At the r2SCAN+rVV10 level, polar orthorhombic (Pca21) HfO2 with Ce on 6.25% of the cation sites ((001) film, -2% epitaxial strain, one Hf30Ce2O64 SQS supercell) (remark: not checked against measurements) shows a mean static permittivity (at fixed strain) of 20.7, a static permittivity normal to the film (at fixed strain) of 22.1, a mean optical permittivity of 4.89, a static permittivity along the long axis a (at fixed strain) of 18.4, a static permittivity along b (at fixed strain) of 21.7 and a static permittivity along the polar axis c (at fixed strain) of 22.1.
According to DFT-LDA, vacancy-compensated Sc-doped Hf0.5Zr0.5O2 (monoclinic, P21/c) with 6.25% Sc on cation sites and 1.56% vacancies on O sites (epitaxial constraint: polar phase (001), biaxial strain +2%, orientation of lowest energy for this phase, 1 SQS, Hf15Zr15Sc2O63) (remark: not checked against measurements) has a mean static permittivity (at fixed strain) of 18.1, a static permittivity normal to the film (at fixed strain, with its long axis in the film's plane and its twofold axis in the film's plane) of 20.3, a mean optical permittivity of 5.07, a lowest principal static permittivity (at fixed strain) of 15.5, a middle principal static permittivity (at fixed strain) of 18.4 and a highest principal static permittivity (at fixed strain) of 20.3.
At the DFT-LDA level, polar Pca2₁ Hf0.5Zr0.5O2 containing Er on 6.25% of cation sites together with compensating O-site vacancies on 1.56% of O sites ((111) film, +2% epitaxial strain, one Hf15Zr15Er2O63 SQS supercell) (remark: not checked against measurements) shows a mean static permittivity (at fixed strain) of 25.9, a static permittivity normal to the film (at fixed strain) of 24.9, a mean optical permittivity of 5.24, a static permittivity along the long axis a (at fixed strain) of 21.4, a static permittivity along b (at fixed strain) of 27.2 and a static permittivity along the polar axis c (at fixed strain) of 29.0.
At the r2SCAN+rVV10 level, monoclinic (P21/c) ZrO2 with Ga on 6.25% of the cation sites and compensating vacancies on 1.56% of the O sites (clamped to the polar phase's (001) plane at -2% biaxial strain, in its own lowest orientation, one quasi-random Zr30Ga2O63 cell) (remark: not checked against measurements) shows a mean static permittivity (at fixed strain) of 19.0, a static permittivity normal to the film (at fixed strain, with its long axis along the film's normal and its twofold axis in the film's plane) of 16.4, a mean optical permittivity of 4.85, a lowest principal static permittivity (at fixed strain) of 16.0, a middle principal static permittivity (at fixed strain) of 20.0 and a highest principal static permittivity (at fixed strain) of 21.0.
At the DFT-LDA level, P21/c monoclinic ZrO2 with 3.12% Al and 3.12% Sc cation-site substitution and 1.56% compensating O-site vacancies (fully relaxed, single Zr30AlScO63 SQS) shows a mean static permittivity (at fixed strain) of 19.4, a lowest principal static permittivity (at fixed strain) of 16.2, a middle principal static permittivity (at fixed strain) of 20.3 and a highest principal static permittivity (at fixed strain) of 21.6.
According to DFT-LDA, ZrO2:(La,Nb) in the polar Pca2₁ phase, on 6.25% and 6.25% of cation sites respectively ((001) film, -2% epitaxial strain, one Zr28La2Nb2O64 SQS supercell) (remark: not checked against measurements) has a mean static permittivity (at fixed strain) of 26.6, a static permittivity normal to the film (at fixed strain) of 30.5, a mean optical permittivity of 5.60, a static permittivity along the long axis a (at fixed strain) of 21.6, a static permittivity along b (at fixed strain) of 27.8 and a static permittivity along the polar axis c (at fixed strain) of 30.5.
According to DFT (PBEsol), polar orthorhombic ZrO2 (space group Pca2_1) with 3.12% of the cations replaced by Ta and 1.56% of the anions replaced by N (fully relaxed, single Zr31TaO63N SQS) has a mean static permittivity (at fixed strain) of 26.7, a static permittivity along the long axis a (at fixed strain) of 22.8, a static permittivity along b (at fixed strain) of 29.2 and a static permittivity along the polar axis c (at fixed strain) of 28.1.
At the r2SCAN+rVV10 with PBEsol's Born charges and ε∞ level, SrTiO3 (perovskite, 8 f.u. cell, 4 Ba in place of Sr) (one quasi-random cell, (001) film at -2% biaxial strain, space group P42mc, pseudocubic axes a ≤ b, single domain at 0 K and fixed strain) (remark: this method missed its lab check; for one orientation of the dopants; the cell is polar, so this may be a frozen ferroelectric's response; omits the quantum motion that keeps real SrTiO3 non-polar) shows a mean static permittivity of 80.1, a static permittivity normal to the film of 28.6, a static permittivity along a of 106, a static permittivity along b of 106 and a static permittivity along c of 28.6.
According to DFT-LDA, TiO2 in the rutile structure with La on 2 of the Ti sites and 1 O site left vacant in 8 formula units (lowest-energy configuration found, (110) film under +2% biaxial strain, space group P1, ideal rutile axes with a ≤ b, single domain, constant strain, 0 K) (remark: the same calculation in r2SCAN+rVV10 missed its lab check; the rutile cell is partly reconstructed; for one orientation of the dopants; undoped rutile TiO2 comes out much too soft) has a mean static permittivity of 26.2, a static permittivity normal to the film of 13.5, a static permittivity along a of 26.7, a static permittivity along b of 27.8 and a static permittivity along c of 24.2.
According to DFT (PBEsol), perovskite CaHfO3 ((001) film at -2% biaxial strain, space group P21/m, pseudocubic axes a ≤ b, single domain at 0 K and fixed strain) (remark: not checked against measurements) has a mean static permittivity of 27.9, a static permittivity normal to the film of 30.2, a static permittivity along a of 20.2, a static permittivity along b of 33.3 and a static permittivity along c of 30.2.
According to DFT (PBEsol), tetragonal (P42/nmc) ZrO2:Er with Er at a cation-site fraction of 6.25% and compensating V_O at an O-site fraction of 1.56% (epitaxial constraint: polar phase (001), biaxial strain +2%, orientation of lowest energy for this phase, 1 SQS, Zr30Er2O63) (remark: the same calculation in r2SCAN+rVV10 missed its lab check; the tetragonal cell is distorted, and is tetragonal only on average) has a mean static permittivity (at fixed strain) of 33.4, a static permittivity normal to the film (at fixed strain, with its fourfold axis in the film's plane) of 32.8, a lowest principal static permittivity (at fixed strain) of 19.4, a middle principal static permittivity (at fixed strain) of 32.1 and a highest principal static permittivity (at fixed strain) of 48.6.
At the DFT-LDA level, vacancy-compensated Sc-doped Hf0.5Zr0.5O2 (monoclinic, P21/c) with 12.5% Sc on cation sites and 3.12% vacancies on O sites (epitaxial constraint: polar phase (001), biaxial strain +2%, orientation of lowest energy for this phase, 1 SQS, Hf14Zr14Sc4O62) (remark: not checked against measurements) shows a mean static permittivity (at fixed strain) of 17.7, a static permittivity normal to the film (at fixed strain, with its long axis in the film's plane and its twofold axis in the film's plane) of 19.4, a mean optical permittivity of 5.02, a lowest principal static permittivity (at fixed strain) of 15.3, a middle principal static permittivity (at fixed strain) of 18.2 and a highest principal static permittivity (at fixed strain) of 19.5.
At the DFT-LDA level, vacancy-compensated Sr-doped Hf0.5Zr0.5O2 (monoclinic, P21/c) with 3.12% Sr on cation sites and 1.56% vacancies on O sites (epitaxial constraint: polar phase (001), biaxial strain +2%, orientation of lowest energy for this phase, 1 SQS, Zr16Hf15SrO63) (remark: not checked against measurements) shows a mean static permittivity (at fixed strain) of 18.4, a static permittivity normal to the film (at fixed strain, with its long axis in the film's plane and its twofold axis in the film's plane) of 20.8, a mean optical permittivity of 5.06, a lowest principal static permittivity (at fixed strain) of 15.6, a middle principal static permittivity (at fixed strain) of 18.8 and a highest principal static permittivity (at fixed strain) of 20.8.
According to r2SCAN+rVV10, Gd–Ti co-doped polar o-phase ZrO2 (Pca2_1) with Gd on 12.5% and Ti on 6.25% of cation sites, compensated by vacancies on 3.12% of O sites (fully relaxed, single Zr26Gd4Ti2O62 SQS) (remark: the polar phase is strongly distorted) has a mean static permittivity (at fixed strain) of 27.0, a static permittivity along the long axis a (at fixed strain) of 22.6, a static permittivity along b (at fixed strain) of 27.8 and a static permittivity along the polar axis c (at fixed strain) of 30.7.
According to DFT (PBEsol), Hf0.5Zr0.5O2:(Y,Ta) in the polar Pca2₁ phase, on 12.5% and 12.5% of cation sites respectively (fully relaxed, single Hf12Zr12Y4Ta4O64 SQS) has a mean static permittivity (at fixed strain) of 25.4, a static permittivity along the long axis a (at fixed strain) of 22.2, a static permittivity along b (at fixed strain) of 28.3 and a static permittivity along the polar axis c (at fixed strain) of 25.8.
According to r2SCAN meta-GGA, polar orthorhombic (Pca21) HfO2 with Cr on 6.25% of the cation sites and compensating vacancies on 1.56% of the O sites (stress-free, one quasi-random Hf30Cr2O63 cell) has a mean static permittivity (at fixed strain) of 21.0, a static permittivity along the long axis a (at fixed strain) of 18.7, a static permittivity along b (at fixed strain) of 22.7 and a static permittivity along the polar axis c (at fixed strain) of 21.6.
At the r2SCAN+rVV10 level, tetragonal (P42/nmc) HfO2:Tb with Tb at a cation-site fraction of 12.5% and compensating V_O at an O-site fraction of 3.12% (fully relaxed, single Hf28Tb4O62 SQS) (remark: this method missed its lab check; the tetragonal cell is distorted, and is tetragonal only on average; the cell is held, and may deform if free) shows a mean static permittivity (at fixed strain) of 34.6, a lowest principal static permittivity (at fixed strain) of 28.3, a middle principal static permittivity (at fixed strain) of 29.9 and a highest principal static permittivity (at fixed strain) of 45.6.
At the DFT (PBEsol) level, perovskite SrHfO3 with 1 Sc for Hf and 1 Ta for Hf in 8 formula units (lowest arrangement found, stress-free, space group P-1, pseudocubic axes a ≤ b ≤ c, single domain at 0 K and fixed strain) (remark: the same calculation in r2SCAN+rVV10 missed its lab check) shows a mean static permittivity of 32.7, a static permittivity along a of 32.1, a static permittivity along b of 33.3 and a static permittivity along c of 32.7.
At the DFT-LDA level, monoclinic (P21/c) HfO2 with Be on 3.12% of the cation sites and compensating vacancies on 1.56% of the O sites (clamped to the polar phase's (001) plane at +2% biaxial strain, in its own lowest orientation, one quasi-random Hf31BeO63 cell) (remark: not checked against measurements) shows a mean static permittivity (at fixed strain) of 17.1, a static permittivity normal to the film (at fixed strain, with its long axis in the film's plane and its twofold axis in the film's plane) of 19.2, a mean optical permittivity of 4.89, a lowest principal static permittivity (at fixed strain) of 14.4, a middle principal static permittivity (at fixed strain) of 17.7 and a highest principal static permittivity (at fixed strain) of 19.2.
According to DFT (PBEsol), a rutile TiO2 supercell (8 formula units) with 1 Y and 1 Ta substituting for Ti atoms (Cm symmetry, lowest in energy of the configurations tested, zero-stress cell, axes as in ideal rutile (a ≤ b), single domain at constant strain and 0 K) (remark: the same calculation in r2SCAN+rVV10 missed its lab check; a very soft mode makes the permittivity uncertain along one axis; the cell is polar, so this may be a frozen ferroelectric's response; undoped rutile TiO2 comes out much too soft) has a mean static permittivity of 191, a static permittivity along a of 236, a static permittivity along b of 236 and a static permittivity along c of 102.
According to r2SCAN meta-GGA, tetragonal (P42/nmc) Hf0.5Zr0.5O2 with Nb on 12.5% of the cation sites and N on 6.25% of the anion sites (stress-free, one quasi-random Hf14Zr14Nb4O60N4 cell) (remark: the same calculation in r2SCAN+rVV10 missed its lab check; the tetragonal cell is distorted, and is tetragonal only on average) has a mean static permittivity (at fixed strain) of 56.7, a lowest principal static permittivity (at fixed strain) of 19.0, a middle principal static permittivity (at fixed strain) of 68.3 and a highest principal static permittivity (at fixed strain) of 82.8.
At the DFT-LDA level, ferroelectric Pca21-phase Hf0.5Zr0.5O2 with uncompensated V_O (4.69% of O sites) (fully relaxed, single Hf16Zr16O61 SQS) (remark: not checked against measurements) shows a mean static permittivity (at fixed strain) of 22.9, a mean optical permittivity of 6.12, a static permittivity along the long axis a (at fixed strain) of 20.7, a static permittivity along b (at fixed strain) of 24.9 and a static permittivity along the polar axis c (at fixed strain) of 23.0.
According to r2SCAN+rVV10, tetragonal (P42/nmc) ZrO2:Ca with Ca at a cation-site fraction of 6.25% and compensating V_O at an O-site fraction of 3.12% (epitaxial constraint: polar phase (001), biaxial strain -2%, orientation of lowest energy for this phase, 1 SQS, Zr30Ca2O62) (remark: this method missed its lab check) has a mean static permittivity (at fixed strain) of 36.2, a static permittivity normal to the film (at fixed strain, with its fourfold axis along the film's normal) of 22.0, a lowest principal static permittivity (at fixed strain) of 21.9, a middle principal static permittivity (at fixed strain) of 39.6 and a highest principal static permittivity (at fixed strain) of 47.1.
At the DFT (PBEsol) level, tetragonal (P42/nmc) Hf0.5Zr0.5O2 with Sc on 3.12% of the cation sites and Ta on 3.12% of the cation sites (stress-free, one quasi-random Hf15Zr15ScTaO64 cell) (remark: the same calculation in r2SCAN+rVV10 missed its lab check; functionals disagree widely) shows a mean static permittivity (at fixed strain) of 92.1, a lowest principal static permittivity (at fixed strain) of 19.1, a middle principal static permittivity (at fixed strain) of 114.4 and a highest principal static permittivity (at fixed strain) of 142.8.